formula, space group, functional, remark, ΔH_f [eV atom⁻¹]
rhombohedral Al2In2P3Sb, "R3m, rhombohedral", DFT (LDA), doubtful: it includes the strain energy of another functional's geometry, -0.24